Computed values

## BN [F-43m], C on N's site next to a vacancy of N, charge -1, spin 1/2, about Cs symmetry, nucleus: B with 4 N at 1.54 to 1.57 Å, 5.16 Å from the atom with the most spin, mean of 2 alike
r2SCAN on HSE06 geometries results
quadrupole coupling eQVzz/h of ¹¹B: -0.31 MHz
net spin on the atom (in its Voronoi cell): 0.009 electrons